{"compound": "CdPo", "space_group": "P6₃mc", "method": "PBEsol", "density [g/cm^3]": 7.13, "formation energy with respect to competing phases [meV per atom]": 5, "DOS(EF) [per eV per atom]": 0.00, "experiment": "CdPo (sphalerite, F-43m): density 7.2 g/cm³"}
{"compound": "IrHfPtO₆", "space_group": "Pmn2₁", "method": "r²SCAN", "density [g/cm^3]": 10.77, "formation energy with respect to competing phases [meV per atom]": 36, "cohesive energy [eV/atom]": 5.78, "DOS(EF) [per eV per atom]": 0.11}
{"compound": "CaMnHf2Se6", "space_group": "R-3m", "method": "r²SCAN", "density [g/cm^3]": 6.21, "formation energy with respect to competing phases [meV per atom]": 313, "cohesive energy [eV/atom]": 4.59, "DOS(EF) [per eV per atom]": 0.38}
{"compound": "Pd₅CoTe", "space_group": "P4/mmm", "method": "r²SCAN", "density [g/cm^3]": 10.28, "formation energy with respect to competing phases [meV per atom]": 31, "cohesive energy [eV/atom]": 4.08, "DOS(EF) [per eV per atom]": 0.34}
{"compound": "AuCa₄Sb₃", "space_group": "C2/m", "method": "r²SCAN", "density [g/cm^3]": 4.62, "formation energy with respect to competing phases [meV per atom]": 57, "cohesive energy [eV/atom]": 3.48}
{"compound": "In2Al3N5", "space_group": "C2", "method": "r²SCAN", "density [g/cm^3]": 5.17, "formation energy with respect to competing phases [meV per atom]": 48, "cohesive energy [eV/atom]": 4.92}
{"compound": "ScAs₃Se₆", "space_group": "C2/m", "method": "r2SCAN+rVV10", "density [g/cm^3]": 5.04, "formation energy with respect to competing phases [meV per atom]": 16, "cohesive energy [eV/atom]": 3.54}
{"compound": "Ta₂Mg₂O₅", "space_group": "R-3", "system": "nonmagnetic calculation", "method": "r²SCAN", "density [g/cm^3]": 8.11, "cohesive energy [eV/atom]": 6.50, "DOS(EF) [per eV per atom]": 0.026}
{"compound": "InMoV₂", "space_group": "Fm-3m", "method": "r²SCAN", "density [g/cm^3]": 8.06, "formation energy with respect to competing phases [meV per atom]": 172, "cohesive energy [eV/atom]": 4.28, "DOS(EF) [per eV per atom]": 0.48}
{"compound": "Nb₂OTe₂", "space_group": "P2₁/m", "method": "r2SCAN+rVV10", "density [g/cm^3]": 6.80, "formation energy with respect to competing phases [meV per atom]": 86, "cohesive energy [eV/atom]": 5.44, "DOS(EF) [per eV per atom]": 0.31}
{"compound": "Ga₂ZnSiS₆", "space_group": "P2", "system": "nonmagnetic calculation", "method": "r2SCAN+rVV10", "density [g/cm^3]": 3.39, "cohesive energy [eV/atom]": 3.93}
{"compound": "Cu₃Te₂", "space_group": "P2₁/m", "system": "nonmagnetic calculation", "method": "r2SCAN+rVV10", "density [g/cm^3]": 7.20, "cohesive energy [eV/atom]": 3.55, "DOS(EF) [per eV per atom]": 0.443}
{"compound": "Mg2SnMoSe6", "space_group": "P-1", "method": "r2SCAN+rVV10", "density [g/cm^3]": 5.23, "formation energy with respect to competing phases [meV per atom]": 67, "cohesive energy [eV/atom]": 3.81, "DOS(EF) [per eV per atom]": 0.02}
{"compound": "Sn₃Se₅", "space_group": "C2/m", "method": "r2SCAN+rVV10", "density [g/cm^3]": 5.78, "formation energy with respect to competing phases [meV per atom]": 14, "cohesive energy [eV/atom]": 3.43}
{"compound": "Co₂MgO₃", "space_group": "P4/mmm", "method": "r2SCAN+U", "density [g/cm^3]": 5.51, "formation energy with respect to competing phases [meV per atom]": -2}
{"compound": "Fe₃MnBi₂BaKO₁₀", "space_group": "Imm2", "method": "r²SCAN", "density [g/cm^3]": 6.82, "cohesive energy [eV/atom]": 4.74}
{"compound": "WIr₂Te₆", "space_group": "C2/c", "method": "r2SCAN+rVV10", "density [g/cm^3]": 9.28, "formation energy with respect to competing phases [meV per atom]": 49, "cohesive energy [eV/atom]": 4.51}
{"compound": "Ca₂GaC₂N₅", "space_group": "P2₁", "method": "r²SCAN", "density [g/cm^3]": 3.08, "formation energy with respect to competing phases [meV per atom]": 115, "cohesive energy [eV/atom]": 5.45}
{"compound": "Zr₄Rb₅F₂₁", "space_group": "P2₁", "method": "r2SCAN+rVV10", "density [g/cm^3]": 4.08, "formation energy with respect to competing phases [meV per atom]": 22, "cohesive energy [eV/atom]": 5.37}
{"compound": "Ru2OBr2Cl4", "space_group": "C2/m", "method": "r2SCAN+rVV10", "density [g/cm^3]": 4.34, "cohesive energy [eV/atom]": 3.43}
{"compound": "Cd₃Te₂Se", "space_group": "Imm2", "method": "r2SCAN+rVV10", "density [g/cm^3]": 5.73, "formation energy with respect to competing phases [meV per atom]": 8, "cohesive energy [eV/atom]": 2.53}
{"compound": "Rh₃FeSc₄", "space_group": "Im-3m", "method": "r²SCAN", "density [g/cm^3]": 6.82, "formation energy with respect to competing phases [meV per atom]": 80, "cohesive energy [eV/atom]": 5.40, "DOS(EF) [per eV per atom]": 0.41}
{"compound": "Mn5P2Te2", "space_group": "P-3m1", "method": "r²SCAN", "density [g/cm^3]": 5.55, "formation energy with respect to competing phases [meV per atom]": 37, "cohesive energy [eV/atom]": 3.59}
{"compound": "V₂Fe₄CdO₁₂", "space_group": "P6₃/mmc", "method": "r2SCAN+U", "density [g/cm^3]": 4.53, "formation energy with respect to competing phases [meV per atom]": 69}
{"compound": "MoYSbO₇", "space_group": "P2₁/c", "method": "r2SCAN+rVV10", "density [g/cm^3]": 5.55, "formation energy with respect to competing phases [meV per atom]": 21, "cohesive energy [eV/atom]": 5.74}
{"compound": "Co2NbTe6", "space_group": "C2/m", "method": "r2SCAN+rVV10", "density [g/cm^3]": 7.16, "formation energy with respect to competing phases [meV per atom]": 51, "cohesive energy [eV/atom]": 3.79, "DOS(EF) [per eV per atom]": 0.19}
{"compound": "InSn2Sb", "space_group": "Pmmn", "method": "r2SCAN+rVV10", "density [g/cm^3]": 5.63, "formation energy with respect to competing phases [meV per atom]": 45, "cohesive energy [eV/atom]": 3.15, "DOS(EF) [per eV per atom]": 0.01}
{"compound": "Ti₂Hf₂ScAuSrBa₅O₁₈", "space_group": "Imm2", "method": "r²SCAN", "density [g/cm^3]": 7.18, "formation energy with respect to competing phases [meV per atom]": 19, "cohesive energy [eV/atom]": 6.21}
{"compound": "ScYSrO₄", "space_group": "P-62m", "method": "r²SCAN", "density [g/cm^3]": 5.13, "cohesive energy [eV/atom]": 6.64}
{"compound": "Mn2CoIrSi2", "space_group": "Pmn21", "method": "r²SCAN", "density [g/cm^3]": 8.75, "formation energy with respect to competing phases [meV per atom]": 18, "cohesive energy [eV/atom]": 5.18, "DOS(EF) [per eV per atom]": 0.19}
{"compound": "TiMnRuAl", "space_group": "F-43m", "method": "r2SCAN+rVV10", "density [g/cm^3]": 6.93, "formation energy with respect to competing phases [meV per atom]": 22, "cohesive energy [eV/atom]": 5.28, "DOS(EF) [per eV per atom]": 0.91}
{"compound": "GeV₂S₅", "space_group": "C222", "method": "r2SCAN+rVV10", "density [g/cm^3]": 3.75, "formation energy with respect to competing phases [meV per atom]": 51, "cohesive energy [eV/atom]": 4.55}